Simulation summary

Calculations on trigonal Ge4Si7C [P3m1, #156] with PET-MAD-S 1.6 (machine-learned potential) yield a B0 of 90 GPa.

Calculations on Cu6PbWSe8 [F-43m] with r2SCAN yield a ρ_calc of 6.338 g/cm3, a mean NN distance of 2.427 Å, a lattice parameter a of 11.37 Å and a Pb-site bond length averaged over the 4 nearest neighbours of 2.671 Å.